Calculated properties

- NbW4V5 in P4/mmm: r2SCAN+rVV10 (remark: doubtful) N(E) within ~0.2 eV of E_F 0.974 states/eV per atom
- Ni3In2Bi in P6/mmm, +0.75% biaxial strain in the (0001) plane: DFT-r2SCAN length of lattice vector a 5.347 Å, c 4.327 Å, density 9.529 g/cm3, average nearest-neighbor distance 2.660 Å, shortest Bi–neighbor distance in the first coordination shell 2.673 Å, distance from Bi to its farthest first-shell neighbor 2.673 Å
- MgZnPI in Pmm2: MACE-MPA-0 (machine-learned potential) bulk modulus B_0 32 GPa
- COSe in R3m: r2SCAN+D3(BJ) average volume per atom 23.0 A^3/atom
- WMo3VC5 in Amm2: PET-OMat-S (machine-learned potential) bulk modulus B_0 343 GPa
- SnLaO2Br in Fmm2: DFT-PBEsol average volume per atom 19.2 A^3/atom
- NiScNSe in P4/mmm: DFT-PBEsol N(E) within ~0.4 eV of E_F 0.535 states/eV per atom
- Ta-Mn-Al compound TaMnAl2 in P4/mmm: PBEsol+SOC net magnetic moment μ 0.50 μB per atom
- rubidium rhodium sulfide RbRhS2 in R3m: DFT-r2SCAN calculated lowest direct bandgap 1.495 eV
- Sn6H16O4P2 in P-1, -0.75% biaxial strain in the (100) plane: HSE06+D3 calculated lowest direct bandgap 3.761 eV, direction-averaged hole mass m_h (harmonic mean) 1.354 m_0, energy relative to the unstrained structure 0.185 meV atom⁻¹, average in-plane normal stress (+ tensile, − compressive) -0.109 GPa
- TiTa3Si2C6 in P3m1: LAK (remark: doubtful: it includes the strain energy of another functional's geometry) ΔH_f -0.11 eV/atom
- cobalt silicide Co3Si in P6_3/mmc, +3% uniaxial strain along [0001]: DFT-HSE06 average volume per atom 10.2 A^3/atom
- V-W compound V3W2 in R-3m: LAK N(E) within ~0.2 eV of E_F 1.034 states/eV per atom
- V4RhPt in F-43m, +1.2% biaxial strain in the (001) plane: MS-B86bl calculated energy gap 0.00 eV
- Hf-Zr-Ni-Au compound HfZrNi2Au in Cmmm: DFT-PBEsol calculated energy gap 0.00 eV
- SrNiO2 in P4/mmm: DFT-PBEsol bulk modulus B_0 130 GPa
- platinum germanide Pt5Ge in C2/m: DFT-PBEsol average volume per atom 15.1 A^3/atom
- MgSnN2 (magnesium tin nitride) in R-3m: DFT-PBEsol Debye temperature from elastic wave velocities 648.0 K
- ordered Mg0.5Cd0.5Se in P3m1: DFT-r2SCAN calculated lowest direct bandgap 1.903 eV
- Hf-Mn-Au compound HfMnAu6 in C2/m, +3.6% uniaxial strain along [010]: HISS average volume per atom 17.8 A^3/atom
- ordered MgSe0.125Te0.875 in Pmm2, +1.5% uniaxial strain along [010]: SCAN average volume per atom 32.7 A^3/atom
- cesium lead indium chloride CsPbInCl6 in P312, -1.5% biaxial strain in the (0001) plane: DFT-HSE06 length of lattice vector a 7.103 Å, c 7.697 Å, density 3.296 g/cm3, average nearest-neighbor distance 2.683 Å, shortest Cl–neighbor distance in the first coordination shell 2.534 Å, distance from Cl to its farthest first-shell neighbor 2.534 Å
- hafnium zirconium selenide Hf5ZrSe3 in R3: rVV10 N(E) within ~0.2 eV of E_F 0.399 states/eV per atom
- barium iridium platinum oxide BaIrPtO6 in P312, +1% biaxial strain in the (0001) plane: MACE-MPA-0 (machine-learned potential) average volume per atom 16.1 A^3/atom